{"compound": "Pt5Se6Te4", "space_group": "P-3m1", "system": "In substituting for Pt (next to 3 Se and 3 Te), 1 in 20", "method": "vdW-DF2", "remark": "doubtful: it includes the strain energy of another functional's geometry", "substitutional energy [eV]": -0.2}
{"compound": "3R-copper indium oxide", "system": "nickel dopant on an indium site, on 1 of 7 sublattice sites", "method": "r²SCAN", "substitutional energy [eV]": 1.9}
{"compound": "Au2Cu3", "space_group": "P4/m", "system": "nickel dopant on a gold site, on 1 of 12 sublattice sites", "method": "r2SCAN+rVV10", "remark": "doubtful: it includes the strain energy of another functional's geometry", "substitutional energy [eV]": 0.3}
{"compound": "Cd6S4SeTe", "space_group": "P1", "system": "zinc dopant on a cadmium site (next to 3 S and 1 Se), on 1 of 24 sublattice sites", "method": "r²SCAN", "substitutional energy [eV]": 0.0}
{"compound": "Zr2S3", "space_group": "R-3", "system": "scandium dopant on a zirconium site (site 2 of 3), on 1 of 16 sublattice sites", "method": "PET-MAD-S 1.6 (machine-learned potential)", "substitutional energy [eV]": -0.8}
{"compound": "dittmarite-type KH2CoPO5", "system": "silicon dopant on a phosphorus site, on 1 of 4 sublattice sites", "method": "r2SCAN+rVV10", "substitutional energy [eV]": 0.2}
{"compound": "Y4CNSe2", "space_group": "P2/m", "system": "sulfur dopant on a nitrogen site, on 1 of 4 sublattice sites", "method": "r²SCAN", "substitutional energy [eV]": -0.8}
{"compound": "ScCu5Sn2", "space_group": "P4/mmm", "system": "Y substituting for Sc, 1 in 4", "method": "HSE", "substitutional energy [eV]": 0.0}
{"compound": "C15 NbCo2", "system": "ruthenium dopant on a cobalt site, on 1 of 16 sublattice sites", "method": "rMS-RPBEl", "substitutional energy [eV]": 0.1}
{"compound": "IrGa2", "space_group": "P-62m", "system": "Sn substituting for Ga (12-fold site), 1 in 18", "method": "GGA-PBEsol", "substitutional energy [eV]": 0.9}
{"compound": "MoO3-II", "space_group": "P21/m", "system": "Ga substituting for Mo, 1 in 8", "method": "r2SCAN+rVV10", "substitutional energy [eV]": 4.6}
{"compound": "chalcopyrite copper aluminium disulphide", "space_group": "I-42d", "system": "molybdenum dopant on an aluminum site, on 1 of 8 sublattice sites", "method": "r2SCAN+rVV10", "substitutional energy [eV]": 3.4}
{"compound": "orthorhombic ruthenium diboride", "system": "indium dopant on a ruthenium site, on 1 of 8 sublattice sites", "method": "BEEF-vdW", "remark": "doubtful: it includes the strain energy of another functional's geometry", "substitutional energy [eV]": 5.1}
{"compound": "BaPd4Bi2", "space_group": "P4_2/mnm", "system": "tin dopant on a bismuth site, on 1 of 8 sublattice sites", "method": "r²SCAN", "substitutional energy [eV]": -0.4}
{"compound": "TiNiAl2", "space_group": "P3m1", "system": "gold dopant on a nickel site, on 1 of 9 sublattice sites", "method": "OFR2", "remark": "doubtful: it includes the strain energy of another functional's geometry", "substitutional energy [eV]": 0.3}
{"compound": "TiMoSTe3", "space_group": "P3m1", "system": "vanadium dopant on a titanium site, on 1 of 4 sublattice sites", "method": "vdW-DF-cx", "remark": "doubtful: it includes the strain energy of another functional's geometry", "substitutional energy [eV]": 1.2}